Computed values

wurtzite GaN (P63mc), Li on Ga's site next to interstitial H, charge 0, spin 1/2, about Cs symmetry, nucleus: Ga with 4 N at 1.94 to 1.95 Å, 4.76 Å from the atom with the most spin, mean of 2 alike
functional: PBEsol on HSE06 geometries
⁶⁹Ga quadrupole coupling constant: -2.47 MHz
N↑ − N↓ in the atom's Voronoi cell: 0.002 electrons

adsorbate-free α-Al2O3(0001), ordered monolayer of the thiol C7H8S (R-SH → RS* + H*, R = benzyl, H* on a surface anion), areal density 2.56 nm⁻², 1-molecule supercell
functional: rev-vdW-DF2
remark: this kind of calculation missed its lab check; such changes were mostly too negative
ΔWF upon coating (vacuum-level offset, band bending not included): -0.94 eV

bilayer of GaSe-type Ga2SeTe (Te-Ga-Ga-Se from the bottom) on GaSe-type Ga2SeTe (Se-Ga-Ga-Te from the bottom) with its upper layer shifted 7/12 of the cell's long diagonal from AbbA AccA stacking, sites lettered from the bottom, anions in capitals, AbbA BaaB is at 1/3
functional: r2SCAN+rVV10
remark: not checked against measurements
relative stacking energy (reference: AbbA BaaB): 16.88 meV per unit cell
interlayer spacing d (between the facing atomic planes): 3.689 Å

cyclo[CH(SiH3)CHCHCHCH] adsorbed on Si-terminated Mo5Si3(110)
functional: detailed balance with unit sticking on optB88-vdW//rev-vdW-DF2
remark: the same calculation in rev-vdW-DF2 missed its lab check on binding energies; some starts fell apart, so it may be short-lived
log10 k_des (s⁻¹) at 200 °C: 2.1
log10 k_des (s⁻¹) at 300 °C: 5.2
log10 k_des (s⁻¹) at 400 °C: 7.3